Experimentally, Al (fcc, Fm-3m) has a mean surface energy of 1.14 J/m². With vdW-DF-cx, we obtain for the (110) surface of Al (space group Fm-3m) (8.5 Å film) a surface energy σ of 1.33 J/m^2.